| Formula | Space group | System | Method | Remark | Result |
|---|---|---|---|---|---|
| CaBi2PdO6 | R3 | at 300 K | r²SCAN | - | 50% thermal conductivity accumulation frequency at 100 nm grain size 50 1/cm; 90% thermal conductivity accumulation frequency at 100 nm grain size 198 1/cm |
| monoclinic Gd$_{2}$W$_{3}$O$_{12}$ | - | - | r²SCAN | - | specific isochoric heat capacity c$_{v}$ at T = 298 K 0.298 kJ/(kg K) |
| GaMoO3 | C2/c | - | r2SCAN+U and HSE06 | - | wavenumber of the highest-lying longitudinal polar phonon 806 1/cm |
| CuZnGaSe3 | Cm | electrons | HSE06 + SOC | - | S at carrier concentration 1e+18 cm⁻³ and T = 300 K -230 μV/K; S at carrier concentration 1e+19 cm⁻³ and T = 300 K -81 μV/K; S at carrier concentration 1e+20 cm⁻³ and T = 300 K -26 μV/K |
| A15 Nb$_{3}$Te | - | - | PBEsol + SOC | - | unscreened plasma frequency 4.6 eV; rms electron speed at E$_{F}$ 0.51 ×10⁶ m/s; electron–phonon coupling-weighted log-average phonon energy ħω_log 19 meV; root-mean-square phonon energy ħω_2 weighted by electron–phonon coupling 21 meV; EPC constant λ × second moment of the phonon energy ⟨ω²⟩ 250 meV²; median phonon energy weighted by α²F(ω)/ω 20 meV |
| La$_{3}$Y$_{13}$O$_{24}$ | C2, No. 5 | - | r²SCAN | - | square root of the a-axis mean-square displacement of O at 298 K 0.078 Å; root-mean-square displacement of oxygen atoms along b at 298 K 0.078 Å; square root of the c-axis mean-square displacement (MSD) of O at 298 K 0.078 Å |
| Sr$_{5}$V$_{3}$O$_{12}$F | P6$_{3}$/m, No. 176 | - | r²SCAN | - | centroid of the Sr-projected phonon DOS 132 1/cm; centroid of the V-projected phonon DOS 429 1/cm; centroid of the O-projected phonon DOS 416 1/cm; centroid of the F-projected phonon DOS 215 1/cm |
| Mg3ZnO4 | R-3m | - | r²SCAN | - | root-mean-square displacement of Mg along one axis at 0 K 0.047 Å; root-mean-square displacement of Zn along one axis at 0 K 0.040 Å; root-mean-square displacement of O along one axis at 0 K 0.052 Å |
| Na3AlP2 | Ibam | - | r²SCAN | - | root-mean-square displacement of Na along one axis at 298 K 0.167 Å; root-mean-square displacement of Al along one axis at 298 K 0.100 Å; root-mean-square displacement of P along one axis at 298 K 0.107 Å |
| SrAgAlF$_{6}$ | P-31c, No. 163 | - | r²SCAN | has imaginary modes; without LO-TO splitting | highest optical phonon frequency at Γ 625 1/cm |
| AgZn$_{2}$GaS$_{4}$ | I-42m, No. 121 | n-type carriers | r2SCAN + SOC | - | S at carrier concentration 1e+18 cm⁻³ and T = 300 K -283 μV/K; S at carrier concentration 1e+19 cm⁻³ and T = 300 K -114 μV/K; S at carrier concentration 1e+20 cm⁻³ and T = 300 K -30 μV/K |
| Mo$_{3}$S$_{4}$ | R-3, No. 148 | - | r²SCAN | - | superconducting T$_{c}$ for a Coulomb pseudopotential of 0.10 19 K; superconducting T$_{c}$ for a Coulomb pseudopotential of 0.16 14 K |